Calculations on Ag<sub>3</sub>Sr<sub>4</sub>Li (Pmm2, No. 25) with r2SCAN+rVV10 yield an elongation of the equilibrium shape of 1.08, a flatness of the equilibrium shape of 1.149, a share of the equilibrium shape on its main form of face of 35 %, a mean surface energy of the equilibrium shape of 0.58 J/m², a formation energy of a 5 nm particle of -0.038 eV per atom and a sphericity of the equilibrium shape of 0.93. Calculations on Y<sub>4</sub>Te<sub>3</sub>Se<sub>4</sub> (C2/m, No. 12) with r2SCAN+rVV10 yield an elongation of the equilibrium shape of 1.18, a flatness of the equilibrium shape of 1.252, a share of the equilibrium shape on its main form of face of 45 %, a mean surface energy of the equilibrium shape of 0.56 J/m², a formation energy of a 5 nm particle of -1.694 eV per atom and a sphericity of the equilibrium shape of 0.87. With r2SCAN+rVV10, we obtain for beta-BiCsS<sub>2</sub> an elongation of the equilibrium shape of 1.08, a flatness of the equilibrium shape of 1.19, a share of the equilibrium shape on its main form of face of 24 %, a mean surface energy of the equilibrium shape of 0.33 J/m², a formation energy of a 5 nm particle of -0.818 eV per atom and a sphericity of the equilibrium shape of 0.94. Calculations on Zr2AlC MAX phase (P63/mmc) with r²SCAN yield an elongation of the equilibrium shape of 1.15, a flatness of the equilibrium shape of 1, a share of the equilibrium shape on its main form of face of 42.3 %, a mean surface energy of the equilibrium shape of 1.87 J/m², a formation energy of a 5 nm particle of -0.485 eV per atom and a sphericity of the equilibrium shape of 0.94. With r²SCAN, we obtain for Ga<sub>2</sub>CoF<sub>9</sub> (C2/m, No. 12) an elongation of the equilibrium shape of 1.05, a flatness of the equilibrium shape of 1.22, a mean surface energy of the equilibrium shape of 0.623 J/m² and a formation energy of a 5 nm particle of -2.546 eV per atom. Calculations on SnHf<sub>2</sub>Sc (Cmcm, No. 63) with r²SCAN yield an elongation of the equilibrium shape of 1.01, a flatness of the equilibrium shape of 1.79, a share of the equilibrium shape on its main form of face of 45 %, a mean surface energy of the equilibrium shape of 1.28 J/m², a formation energy of a 5 nm particle of -0.178 eV per atom and a sphericity of the equilibrium shape of 0.86. With r²SCAN, we obtain for Ruddlesden–Popper V<sub>3</sub>Sr<sub>4</sub>O<sub>10</sub> an elongation of the equilibrium shape of 1, a flatness of the equilibrium shape of 1.47, a share of the equilibrium shape on its main form of face of 42 %, a mean surface energy of the equilibrium shape of 0.99 J/m², a formation energy of a 5 nm particle of -2.941 eV per atom and a sphericity of the equilibrium shape of 0.86. Calculations on Ta2CH2 (P-3m1) with r²SCAN yield an elongation of the equilibrium shape of 1, a flatness of the equilibrium shape of 1.62, a share of the equilibrium shape on its main form of face of 65 %, a mean surface energy of the equilibrium shape of 1.29 J/m², a formation energy of a 5 nm particle of -0.280 eV per atom and a sphericity of the equilibrium shape of 0.81.